* P2S3 (space group Pmn21, orthorhombic), freestanding sheet, 2 layers: rVV10 electron effective mass 1.44 m_e
* Li2TlI3 (space group P-4m2, tetragonal): GGA-PBEsol electron effective mass 0.44 m_e
* Al2Se3 (space group Cmc21, orthorhombic): LMBJ electron effective mass 0.60 m_e
* TaWReS6 (space group Cm): rVV10 electron effective mass 1.01 m_e